Calculated properties

According to GGA-PBEsol, ScO (No. 194) has a magnetic moment per atom of 0.00 Bohr magnetons per atom. At the r²SCAN+rVV10 level, Cs2BiSb (No. 14) shows a magnetic moment per atom of 0.00 Bohr magnetons per atom. According to r²SCAN+rVV10, BiTe2 (No. 12) has a magnetic moment per atom of 0.00 Bohr magnetons per atom. According to HSE, B12O15N2 (No. 155) has a magnetic moment per atom of 0.00 Bohr magnetons per atom. At the r²SCAN+rVV10 level, BiSb2As (P4mm) shows a magnetic moment per atom of 0.00 Bohr magnetons per atom. According to r²SCAN+rVV10, Sc3O2S2 (No. 166) has a magnetic moment per atom of 0.00 Bohr magnetons per atom. According to HSE, LiLuMo2O8 (No. 82) has a magnetic moment per atom of 0.00 Bohr magnetons per atom. At the r²SCAN level, Ca5In6Al9 (R-3m) shows a magnetic moment per atom of 0.00 Bohr magnetons per atom. According to HSE, SiC (No. 62) has a magnetic moment per atom of 0.00 Bohr magnetons per atom. According to HSE, PbHf3O8 (No. 47) has a magnetic moment per atom of 0.00 Bohr magnetons per atom. According to r²SCAN, Y2S3 (No. 176) has a magnetic moment per atom of 0.00 Bohr magnetons per atom. According to r²SCAN, LiGd3W3SiO16 (No. 81) (remark: the magnetic order is undecided) has a magnetic moment per atom of 0.29 Bohr magnetons per atom. At the r²SCAN level, Rh3Ir2Al5 (No. 166) shows a magnetic moment per atom of 0.00 Bohr magnetons per atom. According to r²SCAN, MgV2Ir3Sb3 (No. 44) has a magnetic moment per atom of 0.00 Bohr magnetons per atom. At the r²SCAN+U level, brownmillerite La2Co2O5 shows a magnetic moment per atom of 0.00 Bohr magnetons per atom. At the r²SCAN level, BaCa8Pd (No. 162) shows a magnetic moment per atom of 0.12 Bohr magnetons per atom.